Computed values

ordered CuAl0.5Ga0.5S2 (I-4) (m/n superlattice, m = 1, n = 1) was studied in HSE, where its E_onset (α = 10 μm⁻¹) equals 3.728 eV, its reflectance R at λ = 589 nm equals 18.11 %, its index of refraction at 589 nm equals 2.482, its k at 589 nm equals 0.000, its index of refraction at 193 nm equals 2.555 and its k at 193 nm equals 1.041.
Ca2LuGeN (P4/mmm) was studied in SevenNet-0 (machine-learned potential), where its bulk modulus B0 equals 80 GPa.
ordered MoAs0.5P0.5 (Pmm2) (m/n superlattice, m = 2, n = 2) was studied in r²SCAN, where its electronic density of states near the Fermi level (within about 0.4 eV) equals 0.426 states/eV per atom.
Within LDA, PdAu4 (Immm) is found to have an electronic density of states near the Fermi level (within about 0.4 eV) of 0.366 states/eV per atom.
Within GGA-PBEsol, YErPd2As2P2 (P4mm) (m/n superlattice, m = 1, n = 1) (remark: doubtful) is found to have an electronic density of states near the Fermi level (within about 0.4 eV) of 1.163 states/eV per atom and a DOS spin polarization near EF of -43.75 %.
ordered ZnSe0.5S0.5 (P-4m2) (m/n superlattice, m = 1, n = 1) was studied in GGA-PBEsol, where its CBM effective mass equals 0.13 mₑ.
ordered Hf0.5Zr0.5NiSi2 (P4mm) was studied in MACE-MPA-0 (machine-learned potential), where its bulk modulus B0 equals 135 GPa.
dialuminum tritelluride (Al2Te3) (I4_1md) was studied in GGA-PBEsol, where its ΔHf equals -0.4 eV/atom. Experiment gives Al2Te3 (phase not stated) a formation enthalpy of -78 kcal/mol (298 K, combustion microbomb calorimetry).
TaTiSi (P4/mbm) (m/n superlattice, m = 1, n = 1) was studied in HSE, where its ΔHf equals -0.7 eV/atom.
SrNiCu2 (R3m) was studied in vdW-DF, where its calculated band-gap energy equals 0.0 eV.
Within GGA-PBEsol, Y2FeAu (P4/mmm) is found to have an average volume per atom of 20 Å³/atom.
Within GGA-PBEsol, Y2Co3RuGe4 (P-4m2) is found to have a magnetic moment per atom of 0.1 μ_B/atom.